Computed values

RbMn2PTe in I4mm, tetragonal by DFT (PBEsol) => stabilization energy of the best altermagnetic state over the best non-altermagnetic state 6.2 meV per magnetic atom, average AM spin splitting 0.285 eV, maximum altermagnetic spin splitting 0.80 eV
Mn2FePd6Cu in I-4m2, tetragonal by r2SCAN meta-GGA => stabilization energy of the best altermagnetic state over the best non-altermagnetic state 7.3 meV per magnetic atom, average AM spin splitting 0.054 eV, maximum altermagnetic spin splitting 0.34 eV, transport spin polarization for the optimal current direction 2 %
Co2CrBr6 in Pnnm, orthorhombic by r²SCAN+U => stabilization energy of the best altermagnetic state over the best non-altermagnetic state 10.0 meV per magnetic atom, average AM spin splitting 0.062 eV, maximum altermagnetic spin splitting 0.32 eV
FeBr2 in Pnma, orthorhombic by r²SCAN+U+rVV10 => stabilization energy of the best altermagnetic state over the best non-altermagnetic state 2.1 meV per magnetic atom
Ti4Fe2As3 in Amm2, orthorhombic by DFT (PBE) => stabilization energy of the best altermagnetic state over the best non-altermagnetic state 1.0 meV per magnetic atom, average AM spin splitting 0.058 eV, maximum altermagnetic spin splitting 0.37 eV, transport spin polarization for the optimal current direction 8 %
Mn2SnS4 in Cmmm, orthorhombic by r2SCAN meta-GGA => stabilization energy of the best altermagnetic state over the best non-altermagnetic state 0.6 meV per magnetic atom, average AM spin splitting 0.079 eV, maximum altermagnetic spin splitting 0.33 eV
MnRuO4 in I41md, tetragonal by r2SCAN meta-GGA => stabilization energy of the best altermagnetic state over the best non-altermagnetic state 10.7 meV per magnetic atom, average AM spin splitting 0.147 eV, maximum altermagnetic spin splitting 0.68 eV, transport spin polarization for the optimal current direction 17 %
OsO2F in C2221, orthorhombic by r2SCAN meta-GGA => stabilization energy of the best altermagnetic state over the best non-altermagnetic state 15.5 meV per magnetic atom, average AM spin splitting 0.202 eV, maximum altermagnetic spin splitting 0.83 eV, transport spin polarization for the optimal current direction 48 %
KFe3O5 in R32 by r²SCAN+U => stabilization energy of the best altermagnetic state over the best non-altermagnetic state 30.6 meV per magnetic atom, maximum altermagnetic spin splitting 0.06 eV
CuFeO(PO4) in C2/c by r²SCAN+U => stabilization energy of the best altermagnetic state over the best non-altermagnetic state 18.7 meV per magnetic atom, average AM spin splitting 0.071 eV, maximum altermagnetic spin splitting 0.31 eV
FeOCl in P42/m, tetragonal by r²SCAN+rVV10 => stabilization energy of the best altermagnetic state over the best non-altermagnetic state 8.1 meV per magnetic atom, average AM spin splitting 0.094 eV, maximum altermagnetic spin splitting 0.42 eV
Ac2CuTcO6 in P21/c, monoclinic by r2SCAN meta-GGA => stabilization energy of the best altermagnetic state over the best non-altermagnetic state 0.6 meV per magnetic atom, average AM spin splitting 0.016 eV, maximum altermagnetic spin splitting 0.09 eV
hematite (Fe2O3) by r²SCAN+U => stabilization energy of the best altermagnetic state over the best non-altermagnetic state 82.8 meV per magnetic atom, average AM spin splitting 0.070 eV, maximum altermagnetic spin splitting 0.42 eV
rhodochrosite (MnCO3) in R-3c, rhombohedral by r²SCAN+U => stabilization energy of the best altermagnetic state over the best non-altermagnetic state 3.5 meV per magnetic atom
Fe3VO6 in Pc by r²SCAN+U => stabilization energy of the best altermagnetic state over the best non-altermagnetic state 11.2 meV per magnetic atom, average AM spin splitting 0.034 eV, maximum altermagnetic spin splitting 0.12 eV
NaCuFe2S4 in Pmn21, orthorhombic by r2SCAN meta-GGA => stabilization energy of the best altermagnetic state over the best non-altermagnetic state 5.2 meV per magnetic atom, average AM spin splitting 0.021 eV, maximum altermagnetic spin splitting 0.17 eV
FeCrO3 in R3c, rhombohedral by PBE+U => stabilization energy of the best altermagnetic state over the best non-altermagnetic state 41.0 meV per magnetic atom, average AM spin splitting 0.031 eV, maximum altermagnetic spin splitting 0.21 eV
LiFe2OF5 in Cm, monoclinic by PBE+U => stabilization energy of the best altermagnetic state over the best non-altermagnetic state 35.4 meV per magnetic atom, average AM spin splitting 0.039 eV, maximum altermagnetic spin splitting 0.23 eV
ZnMn4O5 in I-4, tetragonal by PBE+U => stabilization energy of the best altermagnetic state over the best non-altermagnetic state 1.0 meV per magnetic atom, average AM spin splitting 0.019 eV, maximum altermagnetic spin splitting 0.15 eV
KNiCl3 in Imma by r²SCAN+U => stabilization energy of the best altermagnetic state over the best non-altermagnetic state 29.4 meV per magnetic atom
CrSbO4 in I41md by PBE+U => stabilization energy of the best altermagnetic state over the best non-altermagnetic state 1.5 meV per magnetic atom, average AM spin splitting 0.073 eV, maximum altermagnetic spin splitting 0.43 eV
MnSnF4 in I41md by PBE+U => stabilization energy of the best altermagnetic state over the best non-altermagnetic state 3.2 meV per magnetic atom, average AM spin splitting 0.056 eV, maximum altermagnetic spin splitting 0.20 eV
PbNiO3 in Pnma by PBE+U => stabilization energy of the best altermagnetic state over the best non-altermagnetic state 8.1 meV per magnetic atom, average AM spin splitting 0.021 eV, maximum altermagnetic spin splitting 0.12 eV
BaRu2O6 in F222, orthorhombic by r2SCAN meta-GGA => stabilization energy of the best altermagnetic state over the best non-altermagnetic state 0.1 meV per magnetic atom, average AM spin splitting 0.030 eV, maximum altermagnetic spin splitting 0.20 eV